{"compound": "TaNb₂Mn₃", "space_group": "#123", "method": "GGA-PBEsol", "atomic volume [Å³/atom]": 14}
{"compound": "Fe₄Co₃NiB₄", "space_group": "#38", "system": "neutral Co vacancy (V_Co) (next to 4 B, 4 Co, 4 Fe and 3 Ni), 36-atom supercell, elemental reference states", "method": "r2SCAN+rVV10", "remark": "doubtful: it includes the strain energy of another functional's geometry", "formation energy E_f [eV]": 1.9}
{"compound": "Rb₂UO₄", "space_group": "#139", "system": "neutral Rb self-interstitial (Rbᵢ), supercell size: 35 atoms", "method": "r²SCAN", "net spin magnetic moment per cell [μ_B]": 1.001, "highest spin moment of any atom [μ_B]": 0.239}
{"compound": "ordered GaP₀.₈₇₅As₀.₁₂₅", "space_group": "#8", "system": "neutral Ga vacancy (V_Ga) (site 3 of 8), supercell size: 32 atoms", "method": "HSE", "calculated largest energy gap near the Fermi level [eV]": 1.733, "calculated energy separation between the highest filled and lowest empty states [eV]": 0.000}